Calculated properties

At the HSE06 level, gallium on the tin site neighboring gallium on the tin site (GaSn–GaSn) in rutile tin dioxide in P4₂/mnm, no. 136 (charge -1, spin 1/2, about Cs symmetry, nucleus: Sn with 6 O at 2.05 to 2.10 Å, 3.64 Å from the atom with the most spin) (remark: the isotropic part lacks core polarization) shows a ¹¹⁹Sn isotropic hyperfine parameter of 9.79 MHz and an anisotropic part (A∥ − a)/2 of the ¹¹⁹Sn hyperfine interaction of -0.50 MHz.